DFT results

- O_i near the m-HfO2(001)/a-SiO2 interface, 6.3 Å into the monoclinic HfO2 from interface 1, bonded to 3 Hf + 1 O at charge +2, bonded to 3 Hf at charge -2: DFT-r2SCAN (remark: one site in one model; the same calculation in HSE06 missed its lab check) Et − EV (+2/0, m-HfO2) 0.65 eV